Calculated properties

With PET-OMAD-S (machine-learned potential), we obtain for ordered Zr₀.₇₅Ti₀.₂₅O₂ (I-42m) an enthalpy of mixing ΔH_mix from the P42/nmc end members ZrO₂ and TiO₂ of -24.99 meV per atom. With PBE, we obtain for ZrTiO4 (I41/a) (remark: doubtful: the cell and its end members may not have kept one structure) an enthalpy of mixing ΔH_mix from the P42/nmc end members ZrO₂ and TiO₂ of -61.12 meV per atom.